First-principles data

crystal & case & functional & remark & result \\
\hline
first transition state in the aqueous cleavage of the Si-N bond of SiF3-NHSiH3 (a cluster model of silicon nitride) by two HF & 3 further explicit waters, etchant at 1 mol/L, its parts already together, associative path; at this point: Si-F forms and H transfer & ωB97M-V/SMD//B3LYP-D4 & - & WBI(Si–N_leaving) 0.85; q$_{IAO}$(central Si) 2.05 e; IAO atomic charge on the departing N atom -1.21 e; bond order (Wiberg) of the nascent Si–F bond 0.09 \\
intermediate in the aqueous cleavage of the Si-N bond of Si(NHSiH3)2(OH)-NHSiH3 (a cluster model of silicon nitride) by HCl & 3 further explicit waters, etchant at 1 mol/L, its parts already together, associative path; at this point: adduct & ωB97M-V/SMD//B3LYP-D4 & - & WBI(Si–N_leaving) 0.48; q$_{IAO}$(central Si) 1.67 e; IAO atomic charge on the departing N atom -0.94 e; Wiberg bond index (WBI) for the new Si-Cl bond 0.40 \\
fifth transition state in the aqueous cleavage of the Si-N bond of Si(NH2)2F-NHSiH3 (a cluster model of silicon nitride) by NH2O⁻ & 3 further explicit waters, etchant at 1 mol/L, associative path; at this point: Si-N breaks & ωB97M-V/SMD//B3LYP-D4 & the vibrations don't confirm a saddle & WBI(Si–N_leaving) 0.08; q$_{IAO}$(central Si) 1.81 e; IAO atomic charge on the departing N atom -1.02 e \\
first transition state in the aqueous cleavage of the Si-N bond of Si(NH2)-NH at a corner of the cage Si4(NH)6, whose other corners bear H (a cluster model of silicon nitride) by F⁻ & 3 further explicit waters, etchant at 1 mol/L, associative path; at this point: Si-F forms & ωB97M-V/SMD//B3LYP-D4 & - & WBI(Si–N_leaving) 0.66; q$_{IAO}$(central Si) 1.70 e; IAO atomic charge on the departing N atom -1.17 e; bond order (Wiberg) of the nascent Si–F bond 0.17 \\